| crystal | case | theory | remark | favoured charge state with the Fermi energy at the 4H-SiC VBM [e] | stable defect charge in the n-type limit (E_F = E_CBM) of 4H-SiC [e] |
|---|---|---|---|---|---|
| an O vacancy near the interface of SiO2 on 4H-SiC(1-100) | 5.5 Å into the amorphous SiO2 from interface 2, at a site bonded to 2 Si | HISS | one site in one model; shallow levels aren't counted | 2 | 0.00 |
| an O vacancy near the interface of Al2O3 on 4H-SiC(0001) | 1.8 Å into the amorphous Al2O3 from interface 2, the C face, (000-1), of 4H-SiC against Al2O3, at a site bonded to 3 Al | HSE | one site in one model; shallow levels aren't counted; includes a wider rearrangement of the stack; a lower structure may be missing | 2 | -2 |